compound, symmetry, functional, calculated E_g [eV]
MnFe3Pt2Ni2, "Amm2, orthorhombic", DFT-LDA, 0.00
ordered Sn0.25Ge0.75S0.5Se0.5, "Pm, monoclinic", GW (G0W0 from PBE), 1.05